First-principles data

Calculations on tetragonal FeIr2Rh (I-4m2, no. 119) (4 GPa) with LDA (VWN) yield a magnetic moment of 0.64 μB/atom.
Calculations on orthorhombic FeRu3Ga12 (Amm2, no. 38) with HSE06 yield a highest zone-centre vibration of the computed cell of 328.9 cm⁻¹ and an energy of mixing from FeGa3 and RuGa3 in the P42/mnm structure of 3.824 meV/atom.